* fluorinated monoclinic HfO2(-111), with 18.3 F per nm², one impact of a neutral 25 eV Cl atom, incident along the normal, on a line that passes 1.14 Å from F 1.0 Å above the top and 1.30 Å from Hf 0.5 Å below the top, slab at 0 K: r2SCAN molecular dynamics (remark: not checked against measurements; one trajectory, not a mean) final translational energy E_f of scattered Cl 0.67 eV, reflected Cl energy as a percentage of its incident energy 2.7 %, final polar angle of the scattered Cl atom relative to the surface normal 41 °, total scattering angle of reflected Cl with respect to the incident beam direction 139 °